DFT results

With PBEsol, we obtain for a two-dimensional (2D) nanosheet of BiSbSe<sub>3</sub> a computed band gap of 0.57 eV.
Calculations on VSnS2Se2 (P3m1) with rev-vdW-DF2 yield a computed band gap of 0.00 eV.
With PBE, we obtain for FeBiI (Pmn21) (-2.25% uniaxial strain along [001]) a computed band gap of 0.00 eV.
Calculations on WReSe<sub>4</sub> (tungsten rhenium selenide) (P2<sub>1</sub>/m) (external pressure of 6 GPa) with PBE+D3(BJ) yield a computed band gap of 0.00 eV.
With PW91, we obtain for Ta<sub>2</sub>Nb<sub>5</sub>C<sub>7</sub> (tantalum niobium carbide) (C2/m) (ordered C2/m structure with 33% unlike-atom pairs) a computed band gap of 0.00 eV.
Calculations on CdZnAsBr (R3m) (on the lattice of CdZnAsI) with LDA yield a computed band gap of 0.00 eV.
With PBE, we obtain for LaSc<sub>2</sub>BiO<sub>6</sub> (lanthanum scandium bismuth oxide) (R32) a computed band gap of 1.87 eV.
Calculations on TiCuInAl (P4mm) with LDA yield a computed band gap of 0.00 eV.